r²SCAN predicts that hydrogen at the (11-22)[1-100] symmetric tilt grain boundary in hcp ruthenium (most stable site, one solute atom per 0.95 nm²) has a shortest H–Ru interatomic distance involving the solute of 1.89 angstrom, a Bader charge on the H solute atom of -0.19 e and an atomic volume of the H solute (Voronoi) of 8.2 Å³.